First-principles data

We ran r2SCAN+SOC on ScY₃Ge₈ (C222) (remark: doubtful: it includes the strain energy of another functional's geometry) and found that its energy of mixing ΔE_mix (reference states: YGe₂ and ScGe₂, both in space group I41/amd) is 12.50 meV atom⁻¹.
When PbSn₃Cs₄Br₁₂ (I4/m) is calculated with mBEEF (remark: doubtful: it includes the strain energy of another functional's geometry), the energy of mixing ΔE_mix (reference states: CsPbBr₃ and CsSnBr₃, both in space group P4/mbm) is 1.080 meV atom⁻¹.
When a (10-10) slab of Zr₆CO₂ (P-31m) (slab thickness = 9.7 Å) is calculated with PBEsol, the surface formation energy is 1.75 J/m2.
We ran r2SCAN+D3(BJ)-ATM on a neutral chlorine-site vacancy in HfCs₂F₄Cl₂ (C2/m) (36-atom supercell, elemental reference states) and found that its E_form is 4.70 eV.